DFT results

1. free-standing (111) slab of monoclinic (P21/c) Hf₀.₅Zr₀.₅O₂ with 6 cation layers, Gd-doped on Hf sites, 2 Gd and 1 O vacancy per 49 Å² cell, Hf and Zr alternating by plane, bare, dopants in the outermost cation layer: LDA on r2SCAN+rVV10 geometries (remark: not checked against measurements) solution energy (taking up bixbyite Gd2O3 and giving off monoclinic HfO2) -0.391 eV per Gd, change on doping in the vacuum-level step (face near the dopants minus far face) -0.34 eV